Computed values

[WC] TiRh3 (Pm-3m), Cr substituting for Ti, 1 in 8: density of states within about 0.4 eV of the Fermi level = 0.852 states/eV per atom
[DFT-HSE06] Ca6O8Ti (#225): calculated widest gap near the Fermi level = 5.189 eV, calculated gap between filled and empty levels = 5.189 eV
[DD-RSH-CAM+SOC] CsRbLi2Se2 (P4mm), neutral Se vacancy (site 1 of 2), 48-atom cell: calculated widest gap near the Fermi level = 2.233 eV, calculated gap between filled and empty levels = 1.962 eV
[DFT-r2SCAN] TiVMo2N4 (P-6m2), (11-20) surface, 5.6 Å film: mean distance to the nearest neighbour = 1.977 Å, distance between the film's outermost nuclei = 4.194 Å, shortest distance between two atoms = 1.877 Å